DFT results

crystal  symmetry  method  result
Sr2NiRhGa4  Amm2  DFT (r2SCAN)  Ga 4p electron count per atom (filled states) 2.4; band center ε_4p − EF of occupied Ga states -2.73 eV
C16H40CuN14  I4/m, No. 87  r2SCAN+rVV10  Cu 3d electron count per atom (filled states) 9.4; centroid of the occupied Cu 3d PDOS (E_VBM = 0) -2.52 eV; C 2p electron count per atom (filled states) 3.1; centroid of the occupied C 2p PDOS (E_VBM = 0) -5.81 eV; N 2p electron count per atom (filled states) 3.2; centroid of the occupied N 2p PDOS (E_VBM = 0) -5.25 eV
RbAgHgBr5  C2/c  r2SCAN+rVV10  Rb 4p electron count per atom (filled states) 6.0; band center ε_4p − EF of occupied Rb states -9.55 eV; Ag 4d electron count per atom (filled states) 9.6; band center ε_4d − EF of occupied Ag states -3.42 eV; Hg 5d electron count per atom (filled states) 10; band center ε_5d − EF of occupied Hg states -6.11 eV
Sc3PdPt2In3  P-62m  DFT (r2SCAN)  Sc 3d electron count per atom (filled states) 1.8; band center ε_3d − EF of occupied Sc states -2.15 eV; Pd 4d electron count per atom (filled states) 9.3; band center ε_4d − EF of occupied Pd states -3.47 eV; Pt 5d electron count per atom (filled states) 9.0; band center ε_5d − EF of occupied Pt states -3.44 eV
La2IrSn2  C2/m  DFT (r2SCAN)  Sn 5s electron count per atom (filled states) 1.4; band center ε_5s − EF of occupied Sn states -7.42 eV; Sn 5p electron count per atom (filled states) 2.8; band center ε_5p − EF of occupied Sn states -2.31 eV
MnF3·3H2O  P21/c  r2SCAN+U+rVV10  Mn 3d electron count per atom (filled states) 4.8; centroid of the occupied Mn 3d PDOS (E_VBM = 0) -3.88 eV; O 2p electron count per atom (filled states) 5.1; centroid of the occupied O 2p PDOS (E_VBM = 0) -4.59 eV; H 1s electron count per atom (filled states) 0.3; centroid of the occupied H 1s PDOS (E_VBM = 0) -7.71 eV
CsCuPuCl6  C2  r2SCAN+U+rVV10  Cs 5p electron count per atom (filled states) 6.0; centroid of the occupied Cs 5p PDOS (E_VBM = 0) -6.91 eV; Cu 3d electron count per atom (filled states) 9.8; centroid of the occupied Cu 3d PDOS (E_VBM = 0) -1.37 eV; Pu 6d electron count per atom (filled states) 2.2; Pu 5f electron count per atom (filled states) 4.9
Ba6Au3P  P21/c  DFT (r2SCAN)  Ba 5p electron count per atom (filled states) 6.0; band center ε_5p − EF of occupied Ba states -14.33 eV; Au 5d electron count per atom (filled states) 9.9; band center ε_5d − EF of occupied Au states -4.53 eV; P 3p electron count per atom (filled states) 5.0; band center ε_3p − EF of occupied P states -1.95 eV
NASICON-type NaZr2(AsO4)3  -  DFT (r2SCAN)  Zr 4d electron count per atom (filled states) 1.7; centroid of the occupied Zr 4d PDOS (E_VBM = 0) -3.35 eV; As 4s electron count per atom (filled states) 0.5; centroid of the occupied As 4s PDOS (E_VBM = 0) -8.30 eV; As 4p electron count per atom (filled states) 1.1; centroid of the occupied As 4p PDOS (E_VBM = 0) -4.62 eV
Cs2CuI2Cl4  I4/mmm, No. 139  r2SCAN+rVV10  Cs 5p electron count per atom (filled states) 6.0; centroid of the occupied Cs 5p PDOS (E_VBM = 0) -7.14 eV; Cu 3d electron count per atom (filled states) 9.3; centroid of the occupied Cu 3d PDOS (E_VBM = 0) -2.83 eV; I 5p electron count per atom (filled states) 5.0; centroid of the occupied I 5p PDOS (E_VBM = 0) -2.06 eV
Y-Au compound Y2Au  Pnma, No. 62  DFT (r2SCAN)  Y 4d electron count per atom (filled states) 2.1; band center ε_4d − EF of occupied Y states -1.64 eV; Au 5d electron count per atom (filled states) 9.5; band center ε_5d − EF of occupied Au states -5.07 eV
Ba-Ag-Tl compound Ba2AgTl3  Cm, No. 8  DFT (r2SCAN)  Ba 5p electron count per atom (filled states) 5.9; band center ε_5p − EF of occupied Ba states -14.27 eV; Ag 4d electron count per atom (filled states) 9.9; band center ε_4d − EF of occupied Ag states -4.63 eV; Tl 6s electron count per atom (filled states) 1.5; band center ε_6s − EF of occupied Tl states -6.47 eV
Mn3CoP2 (manganese cobalt phosphide)  Pmc21, No. 26  DFT (r2SCAN)  Mn 3d electron count per atom (filled states) 5.8; band center ε_3d − EF of occupied Mn states -2.68 eV; Co 3d electron count per atom (filled states) 8.0; band center ε_3d − EF of occupied Co states -2.30 eV; P 3p electron count per atom (filled states) 3.9; band center ε_3p − EF of occupied P states -5.44 eV
ordered Zr2Sn0.5Si0.5C  P-6m2, No. 187  DFT (r2SCAN)  Zr 4d electron count per atom (filled states) 3.0; Sn 5s electron count per atom (filled states) 1.4; band center ε_5s − EF of occupied Sn states -7.60 eV; Sn 5p electron count per atom (filled states) 2.8; band center ε_5p − EF of occupied Sn states -2.97 eV; Si 3p electron count per atom (filled states) 2.8
Ag-Zn compound AgZn2  Cm, No. 8  DFT (r2SCAN)  Ag 4d electron count per atom (filled states) 9.9; band center ε_4d − EF of occupied Ag states -5.40 eV; Zn 3d electron count per atom (filled states) 10; band center ε_3d − EF of occupied Zn states -7.79 eV
NbFeCoIr  Pmmm  DFT (r2SCAN)  Ir 5d electron count per atom (filled states) 8.0; band center ε_5d − EF of occupied Ir states -3.53 eV
Mg2Ga2Se2S3  P-3m1, No. 164  r2SCAN+rVV10  Ga 4s electron count per atom (filled states) 1.0; centroid of the occupied Ga 4s PDOS (E_VBM = 0) -7.42 eV; Ga 4p electron count per atom (filled states) 1.7; Se 4p electron count per atom (filled states) 4.4; centroid of the occupied Se 4p PDOS (E_VBM = 0) -2.84 eV; S 3p electron count per atom (filled states) 5.2
HfPtGa  P-62m  DFT (r2SCAN)  Ga 4p electron count per atom (filled states) 2.5; band center ε_4p − EF of occupied Ga states -3.64 eV
Ti4CuSi4 (titanium copper silicide)  C2/m, No. 12  DFT (r2SCAN)  Ti 3d electron count per atom (filled states) 3.1; band center ε_3d − EF of occupied Ti states -1.77 eV; Cu 3d electron count per atom (filled states) 9.6; band center ε_3d − EF of occupied Cu states -4.11 eV; Si 3p electron count per atom (filled states) 3.1; band center ε_3p − EF of occupied Si states -3.84 eV
C10H9N3  P-1, No. 2  r2SCAN+rVV10  C 2p electron count per atom (filled states) 2.7; centroid of the occupied C 2p PDOS (E_VBM = 0) -5.59 eV; H 1s electron count per atom (filled states) 0.7; centroid of the occupied H 1s PDOS (E_VBM = 0) -5.95 eV; N 2p electron count per atom (filled states) 3.4; centroid of the occupied N 2p PDOS (E_VBM = 0) -4.10 eV
C10H10N8Ni  P-1, No. 2  r2SCAN+rVV10  Ni 3d electron count per atom (filled states) 8.3; centroid of the occupied Ni 3d PDOS (E_VBM = 0) -1.73 eV; C 2p electron count per atom (filled states) 2.9; centroid of the occupied C 2p PDOS (E_VBM = 0) -5.78 eV; N 2p electron count per atom (filled states) 3.3; centroid of the occupied N 2p PDOS (E_VBM = 0) -5.08 eV
Fr2Rh3Se4 (francium rhodium selenide)  Fmmm, No. 69  r2SCAN+rVV10  Rh 4d electron count per atom (filled states) 8.1; centroid of the occupied Rh 4d PDOS (E_VBM = 0) -2.09 eV; Se 4p electron count per atom (filled states) 4.5; centroid of the occupied Se 4p PDOS (E_VBM = 0) -3.22 eV
V4WS8 (vanadium tungsten sulfide)  P63/mmc, No. 194  DFT (r2SCAN)  W 5d electron count per atom (filled states) 4.8; band center ε_5d − EF of occupied W states -3.98 eV; V 3d electron count per atom (filled states) 3.9; band center ε_3d − EF of occupied V states -2.74 eV; S 3p electron count per atom (filled states) 4.5; band center ε_3p − EF of occupied S states -4.50 eV
C17H18N2S2  P-1, No. 2  r2SCAN+rVV10  S 3p electron count per atom (filled states) 4.0; centroid of the occupied S 3p PDOS (E_VBM = 0) -2.35 eV